Calculated properties

formula	space group	system	theory	remark	result
GeBiSbTe4	-	free-standing 2D crystal, biaxial strain ε_∥ = +3.6%	HLE17	doubtful	E_vac − E_CBM 6.49 eV
CsZnIrCl6	P312	-	DFT (PBEsol)	-	modulus of rigidity (Hill average) 9.07 GPa; Young's modulus (Voigt–Reuss–Hill average) 23.83 GPa; second-order elastic constant C11 43.13 GPa; second-order elastic constant C12 18.57 GPa; second-order elastic constant C13 12.33 GPa